Compound & Symmetry & Case & Functional & Remark & Result \\
\hline
monoclinic zirconia & P2$_{1}$/c, No. 14 & (Mg$_\text{Zr}$ + Ta$_\text{Zr}$) complex & r²SCAN & the host may rearrange around Mg_Zr–Ta_Zr(+1) & metastable (+/0) charge transition level above the VBM 0.56 eV \\
monoclinic hafnium oxide & - & (S$_\text{O}$ + F$_\text{i}$) complex & HSE & S_O–F_i can rearrange into a lower defect & metastable (+/0) charge transition level above the VBM 3.26 eV; metastable (+/0) charge transition level below the CBM 2.43 eV; metastable (0/-) charge transition level above the VBM 2.22 eV; metastable (0/-) charge transition level below the CBM 3.46 eV \\